DFT results

According to r²SCAN with spin-orbit coupling, by independent particles and with the shift to HSE06's gap, at long wavelengths, Sb4O5 (Imm2) (gap: HSE06, wavelength: 589, thickness: 500) has a long-wave refractive index by independent particles with spin-orbit coupling of 2.16 and a long-wave birefringence by independent particles with spin-orbit coupling of 0.003.

At the r²SCAN with spin-orbit coupling, by independent particles and with the shift to HSE06's gap, at long wavelengths level, WSi2P4 (P63/mmc) (gap: HSE06, wavelength: 589, thickness: 500) shows a long-wave refractive index by independent particles with spin-orbit coupling of 3.79 and a long-wave birefringence by independent particles with spin-orbit coupling of 0.788.